r2SCAN+rVV10 predicts that Sc-doped polar orthorhombic HfO2 (Pca2₁) with Sc on 18.8% of cation sites and charge-compensating vacancies on 4.69% of O sites (stress-free, one Hf26Sc6O61 SQS, monodomain, 1 = long axis, 3 = polarization direction with fluorite as the nonpolar reference) (remark: not checked against measurements; the polar phase is strongly distorted; a more distorted form of the stress-free polar phase is lower) has a piezoelectric constant e31 of 1.16 C m⁻², a piezoelectric constant e32 of -0.28 C m⁻², a piezoelectric constant e15 of 0.14 C m⁻² and a piezoelectric constant e24 of 0.84 C m⁻².

r2SCAN+rVV10 gives wurtzite Al0.75Sc0.25N with substitutional Be on 12.5% of cations, charge-compensated by N vacancies on 4.17% of the N sublattice (fully relaxed, single Al30Sc12Be6N46 SQS, single domain) (remark: not checked against measurements) a piezoelectric constant e31 of -0.67 C m⁻², a piezoelectric constant e15 of -0.17 C m⁻² and an e31,eff of a substrate-clamped thin film of -1.79 C m⁻².

r2SCAN meta-GGA gives Y-doped polar orthorhombic ZrO2 (Pca2₁) with Y on 6.25% of cation sites and charge-compensating vacancies on 1.56% of O sites ((001)-oriented film, ε = -3% (biaxial), one Zr30Y2O63 special quasirandom structure, monodomain, x1 along the long cell axis, x3 along P referenced to fluorite) (remark: not checked against measurements) a piezoelectric constant e31 of -0.22 C m⁻², a piezoelectric constant e32 of -2.07 C m⁻², a piezoelectric constant e15 of 0.08 C m⁻² and a piezoelectric constant e24 of 0.90 C m⁻².

DFT-LDA gives polar orthorhombic (Pca21) Hf0.5Zr0.5O2 with Sc on 12.5% of the cation sites and compensating vacancies on 3.12% of the O sites ((111) film at 0% biaxial strain, one quasi-random Hf14Zr14Sc4O62 cell, single domain, axis 1 the long one and 3 along the polarization as counted from fluorite) (remark: not checked against measurements; the polar phase is strongly distorted) a piezoelectric constant e31 of 0.95 C m⁻², a piezoelectric constant e32 of -0.96 C m⁻², a piezoelectric constant e15 of 0.35 C m⁻² and a piezoelectric constant e24 of 1.05 C m⁻².